crystal, symmetry, functional, formation enthalpy [eV per atom]
C7H5NTe5, P-1, r²SCAN+D3(BJ), 0.34